DFT results

Q: What does PET-OMat-S (machine-learned potential) give for Sr2TiTaO6 (space group P4/mmm, no. 123) (applied [110]–[001] shear of +3%)?
A: The E_strain is 2.808 meV/atom and the tangential stress is 2.309 GPa.

Q: What does GFN1-xTB (tight binding) give for WMoS2Se2 (space group P3m1, no. 156)?
A: The softest optical mode frequency at q = 0 (negative if unstable) is 21.77 1/cm.

Q: What does r2SCAN give for ScZrTaV (space group Pmm2, no. 25) ((001) plane strained biaxially by +1.5%)?
A: The density of states N(E) averaged over approximately E_F ± 0.2 eV is 1.028 states/eV per atom and the mean Fermi speed is 3.193 10⁵ m/s.

Measurements on ZnS (P63mc) find a band gap of 3.85 eV (4H).
Task: estimate the GW (G0W0 from PBE) result for 4H-zinc monosulfide (starting from the P63mc structure).
Answer: calculated minimum direct energy gap 3.175 eV

Q: What does PBE give for AlInO3 (space group R3c, no. 161)?
A: The calculated band gap is 2.51 eV.

Q: What does SevenNet-l3i5 (machine-learned potential) give for LaCo3B4O12 (space group R32, no. 155) ((0001) plane strained biaxially by +2%)?
A: The E_strain is 6.229 meV/atom and the average in-plane stress (tensile positive) is 4.825 GPa.

Task: estimate the PBEsol result for silver bismuthate (space group R-3, no. 148) ((0001) plane strained biaxially by -2.4%).
Answer: perpendicular strain ε_⊥ along the (0001) normal 4.134 %

Task: estimate the PBEsol result for Fe3Co3Ga2C (space group P4mm, no. 99) (under 6 GPa pressure).
Answer: net magnetization 0.80 μB per atom

Q: What does PBE give for ε-iron monosilicide (uniaxial strain ε = -1% along [001])?
A: The E_strain is 1.145 meV/atom and the uniaxial stress (+ tensile, − compressive) is -3.285 GPa.

Task: estimate the PBE result for Mg2ZnO3 (space group P-6m2, no. 187) (uniaxial strain ε = +1.2% along [1-100]).
Answer: lattice parameter a 3.540 Å, lattice parameter c 12.88 Å, mass per unit volume 3.885 g/cc, mean distance to the closest neighbouring atom 2.034 Å, smallest first-neighbour distance of magnesium 2.033 Å and largest Mg–ligand distance in the first coordination shell 2.161 Å

Q: What does PBEsol give for TaWMoP3 (space group Amm2, no. 38) (uniaxial strain ε = +1.2% along [100])?
A: The lattice parameter a is 3.253 Å, the length of lattice vector b is 3.223 Å, the lattice parameter c is 16.78 Å, the mass per unit volume is 10.45 g/cc, the mean distance to the closest neighbouring atom is 2.466 Å and the smallest first-neighbour distance of tungsten is 2.458 Å.

Task: estimate the PET-OMAD-S (machine-learned potential) result for elpasolite cesium lithium lanthanum chloride.
Answer: average volume per atom 29.7 Å³/atom

Q: What does LDA give for PbIn (space group R-3m, no. 166)?
A: The density of states N(E) averaged over approximately E_F ± 0.2 eV is 0.435 states/eV per atom and the mean Fermi speed is 12.50 10⁵ m/s.

Task: estimate the GLLB-SC result for HfTi2SiO8 (space group Pm, no. 6) (under uniaxial strain of +3% in the [010] direction, other dimensions fixed).
Answer: hole effective mass m_h* harmonically averaged over directions 2.062 mₑ

Q: What does PBEsol give for Ga5Al3N8 (space group Cm, no. 8) (uniaxial strain ε = +2% along [001])?
A: The average electron effective mass is 0.22 mₑ.

Q: What does PBE give for Ga2AsSb (space group Pmm2, no. 25)?
A: The lattice parameter a is 4.241 Å, the length of lattice vector b is 12.76 Å, the lattice parameter c is 5.961 Å, the mass per unit volume is 5.189 g/cc, the mean distance to the closest neighbouring atom is 2.556 Å and the smallest first-neighbour distance of antimony is 2.643 Å.